First-principles data

Co₂CS (Pmn2₁), -0.5% equibiaxial strain in (010) / SevenNet-l3i5 (machine-learned potential) (remark: doubtful: it relaxed to a cell whose proportions differ from the given one's by over 8%) / energy relative to the unstrained cell 0.340 meV/atom / mean in-plane stress, positive in tension -0.999 GPa
NbMoS3Se (P3m1), -0.5% uniaxial strain along [1-100] / PBE+D3(BJ) / mean transverse strain 0.100 %
In2GaAlAs4 (R3m) / SevenNet-0+D3(BJ) (machine-learned potential) / formation energy -0.3 eV/atom
YGa2InN4 (I-4m2), on the lattice of YSc2InN4 / DFT (PBEsol) (remark: doubtful) / density of states within about 0.2 eV of the Fermi level 0.034 states/eV per atom
InGaPSb (Pmm2), +2.4% equibiaxial strain in (100) / SevenNet-l3i5+D3(BJ) (machine-learned potential) / energy relative to the unstrained cell 8.658 meV/atom / mean in-plane stress, positive in tension 2.096 GPa
InAg₃O₂ (Cmme) / r2SCAN+D4 / density of states within about 0.4 eV of the Fermi level 0.111 states/eV per atom
GaAlP₂ (P4̄m2), +1.5% axial strain in the [100] direction / GFN1-xTB (tight binding) / energy relative to the unstrained cell 1.474 meV/atom / uniaxial stress, positive in tension 1.448 GPa
InAl₂GaO₆ (R3), (0001) biaxial strain, ε_∥ = +3%, ε_⊥ = 0 / hybrid DFT (HSE06) / calculated smallest direct gap 4.056 eV